Computed values

(0 1 0)-oriented orthorhombic Ti5Sb surface [Cmmm, orthorhombic], 13.0 Å thick film by r2SCAN+SOC => surface formation energy 2.3 J/m2
(1 0 0)-oriented monoclinic RhAgTe4 surface [P2/m, monoclinic], 20.5 Å thick film by optB86b-vdW (remark: doubtful: it includes the strain energy of another functional's geometry) => surface formation energy 0.5 J/m2
(0001)-oriented rhombohedral Pd3Zn2Al2 surface [R-3m, rhombohedral], 13.6 Å thick film by DFT (PBEsol) => surface formation energy 1.3 J/m2
WIr8 [I4/mmm], (001) surface, 3.8 Å film by PET-MAD-S 1.6 (machine-learned potential) => surface formation energy 3.0 J/m2
(0 1 0)-oriented orthorhombic Mg3Pd3Ga2 surface [Cmcm, orthorhombic], 9.9 Å thick film by PET-OMAD-S (machine-learned potential) => surface formation energy 1.0 J/m2
WRuO4 [Cmmm], (100) surface, 13.5 Å film by rev-vdW-DF2 (remark: doubtful: it includes the strain energy of another functional's geometry) => surface formation energy 1.6 J/m2
(0 1 0)-oriented orthorhombic KLi2Sb surface [Pmmn, orthorhombic], 14.0 Å thick film by r2SCAN+rVV10 (remark: doubtful: it includes the strain energy of another functional's geometry) => surface formation energy 0.4 J/m2
(1 0 0)-oriented tetragonal Cu8In surface [I4/mmm, tetragonal], 7.8 Å thick film by PET-MAD-S 1.6 (machine-learned potential) => surface formation energy 1.6 J/m2
(1 1 1)-oriented antifluorite K2IrBr6 surface, 11.7 Å thick film by DFT-LDA (remark: doubtful: it includes the strain energy of another functional's geometry) => surface formation energy 0.2 J/m2
(1 0 0)-oriented monoclinic Mn4GaAl5 surface [C2/m, monoclinic], 11.8 Å thick film by DFT (PBEsol) => surface formation energy 2.1 J/m2
(0 1 0)-oriented monoclinic MgCu2SiSe3Te surface [Cm, monoclinic], 8.2 Å thick film by DFT (PBEsol) => surface formation energy 0.5 J/m2
YTaO4 [Pmn21], (110) surface, 9.7 Å film by DFT (PBEsol) (remark: doubtful: the cells may differ in a second way, such as a distortion that only some of them made, so their differences needn't come from the stated change) => surface formation energy 0.6 J/m2
Sc2S2Se [Immm], (100) surface, 14.9 Å film by r2SCAN meta-GGA => surface formation energy 1.0 J/m2
YNiCuZn [R3m], (11-20) surface, 8.3 Å film by rMS-RPBEl (remark: doubtful: it includes the strain energy of another functional's geometry) => surface formation energy 1.4 J/m2
(0 1 0)-oriented triclinic V2Ti2O7 surface [P-1, triclinic], 5.0 Å thick film by MACE-MPA-0 (machine-learned potential) => surface formation energy 0.7 J/m2
MoAs [P-6m2], (11-20) surface, 6.6 Å film by DFT-LDA (remark: doubtful: it includes the strain energy of another functional's geometry) => surface formation energy 2.2 J/m2